Computed values

gas-phase reaction Ru(dmbd)(CO)3 → Ru(CO)3 + dmbd, dmbd: 2,3-dimethylbutadiene by rev-vdW-DF2//PBE0-D3(BJ) (remark: not checked against measurements) => enthalpy change for the reaction at 298 K 266.9 kJ mol⁻¹
amorphous Si3N4 with 4.3 NH2 and 4.3 NH per nm², reaction Mo(cht)(CO)3 → Mo(cht)(CO)2* + CO (Mo(cht)(CO)3 = tricarbonyl(cycloheptatriene)molybdenum) at a full inhibitor layer of acetylacetone (enol) (bound by Hacac + NH2* → C5H7O2* + NH3; 3.4 per nm²), less one molecule per cell,, 1.16 nm² cell by r2SCAN+rVV10 (remark: not checked against measurements; its edge-sharing tetrahedra may be unusually reactive; one patch of a glass that a learned potential made; the separated products may be too high; the slab has a lower form) => reaction energy including product desorption, relative to the separated reactants 1.88 eV
wurtzite GaN doped with 33.3% Lu on the cation sites, (0001) thin film under -2% biaxial strain, one quasirandom Ga32Lu16N48 supercell by PBEsol (remark: not checked against measurements) => clamped static relative permittivity perpendicular to the c axis 10.72, low-frequency dielectric constant for E ∥ c, clamped cell 12.53
dissociation of NCl2Br into NCl2 and Br in the gas phase by B2GP-PLYP-D3(BJ)//ωB97X-D3(BJ) (remark: not checked against measurements) => bond cleavage energy at 0 K 1.00 eV
a free-standing (001) film of 4 cation layers cut from monoclinic (P21/c) HfO2, with 2 H2O taken up on each face per 26 Å² cell by HSE06 on r2SCAN+rVV10 geometries (remark: the same calculation in r2SCAN+rVV10 missed its lab check) => surface energy (mean of both faces, relative to the crystal and free H2O at 0 K) 0.0 J m-2, average adsorption energy E_ads per H2O molecule, referenced to the clean slab (negative if favourable) -1.279 eV
(OH + H)/Si(100)-(2×1) (one pair per dimer, all OH on one side of the row), O atom (bonded to 2 Si of the surface) of reacted N2O (split into N2 (with no bond to the surface) and O (on Si)), surface coverage 0.85 nm⁻² by HSE06 ΔSCF on r2SCAN+rVV10 geometries (remark: not checked against measurements; other products may be lower) => O 1s binding energy shift relative to O bonded to N in gas-phase N2O -5.98 eV
H/Si0.5Ge0.5(100)-(2×1) with two H per dimer (one on each atom), band of the Si-H stretch of SiH bonded to two Ge and Si (one mode per cell) at the reacting site after the step Si-H* + Hf(NMe2)4 → Si-Hf(NMe2)3* + HNMe2, simulation cell of 1.2 nm² by PBEsol (remark: not checked against measurements; one random arrangement of the alloy; the product may have lower forms) => per-cell infrared absorption intensity for light polarized normal to the surface 15 km/mol
amorphous Al2O3 surface with an OH density of 7.2 nm⁻², reaction [C5H7O2]* + Hf(NMe2)4 → NMe2* + [C5H7O2]Hf(NMe2)3* (Hf(NMe2)4 = tetrakis(dimethylamido)hafnium) at a full inhibitor layer of acetylacetone (enol) (bound by Hacac + OH* → C5H7O2* + H2O; 3.6 per nm²), lateral cell area 1.11 nm², under 10 Pa of gas by transition-state theory on r2SCAN+rVV10 (remark: not checked against measurements; a higher saddle may lie on the way; from a constrained structure, not a true saddle; one patch of a glass that a learned potential made; the product can fall back, so it assumes a further step that takes 1 s; the slab has a lower form; with estimated vibrations) => log10 of the net rate per site in s⁻¹ at 150 °C, ignoring competing reactions -21.6, log10 of the net rate per site in s⁻¹ at 250 °C, ignoring competing reactions -21.0, log10 of the net rate per site in s⁻¹ at 350 °C, ignoring competing reactions -20.6
Ru (0001), bare, reaction Ru(EtCp)2 → C14H17Ru* + H* (by C-H scission; Ru(EtCp)2 = bis(ethylcyclopentadienyl)ruthenium) at a full inhibitor layer of aniline (bound by aniline → C6H6N* + ½ H2; 1.9 per nm²), lateral cell area 1.57 nm², under 10 Pa of gas by transition-state theory on r2SCAN+rVV10 (remark: not checked against measurements; with estimated vibrations) => log10(k_−1/s⁻¹) for the reverse step at 250 °C 5.8, log10 of the reaction probability at 250 °C 0.0
amorphous SiO2 surface with an OH density of 4.1 nm⁻², reaction O-H* + PCl3 → O-PCl2* + HCl, supercell area of 1.45 nm² by HSE06-D3(BJ)//r2SCAN+rVV10 (remark: not checked against measurements; one patch of a glass that a learned potential made; the slab has a lower form) => reaction energy from the separated reactants to the adsorbed products -0.49 eV, reaction energy including product desorption, relative to the separated reactants -0.13 eV, reaction energy for desorption of the gaseous product 0.36 eV
the gas-phase dissociative ionization e⁻ + ZnMe(SiH3) → ZnMe⁺ + SiH3 + 2 e⁻ by r2SCAN-D4//ωB97X-D3(BJ) (remark: not checked against measurements) => thermochemical threshold at 0 K 10.26 eV
antiparallel bilayer of MoSe2 sliding from AbA BaB to AbA CbC stacking, registry given bottom first, anions in caps by rev-vdW-DF2 (remark: not checked against measurements) => lattice constant set equal to that of the freestanding monolayer 3.294 Å